{"compound": "ScCoAl2", "space_group": "P4/mmm", "method": "DFT (r2SCAN)", "calculated band gap Eg [eV]": 0.00}
{"compound": "chalcopyrite zinc tin arsenide", "system": "under biaxial strain of +0.5% in the (001) plane", "method": "GW (G0W0 from HSE06)", "calculated band gap Eg [eV]": 0.71, "measured": "unstrained ZnSnAs2 (I-42d): band gap 0.7 eV"}